Calculations on a Si atom (bonded to 4 O, and to O of the surface) of intact adsorbed Si(OEt)4 on clean (001) face of HfO2 in the monoclinic phase (at a coverage of 0.95/nm²) with HSE06 ΔSCF on r2SCAN+rVV10 geometries (remark: not checked against measurements; the surface is metastable, as it has a lower form; partly dissociated, with a bond stretched by over 18%; at best metastable, as a reacted form is lower) yield a core-level Si 2p3/2 binding-energy shift (relative to Si bonded to 4 O in gaseous Si(OEt)4) of 0.61 eV.
Calculations on substitutional Si on the Co sublattice at the B20 CoSi(001)/Ta-terminated WC-type TaN(0001) coincidence interface (interface area per antisite atom 1.54 nm², commensurate at 8:21 surface cells, 0° twist, TaN strains -0.5% / -1.5%) with PBEsol (remark: not checked against measurements; an idealized interface, with no sites tried inside the TaN; the interface was relaxed in a higher electronic state) yield an E_seg at the most stable segregation site, relative to a substitutional site in bulk CoSi (negative if bound) of -1.62 eV.